First-principles data

## Ta2WO6 (space group P42/mnm)
HSE06 results
remark: doubtful: it includes the strain energy of another functional's geometry
energy of formation: -2.37 eV per atom

## CaYAuSn (space group F$\bar{4}$3m)
WC results
remark: doubtful: it includes the strain energy of another functional's geometry
energy of formation: -0.80 eV per atom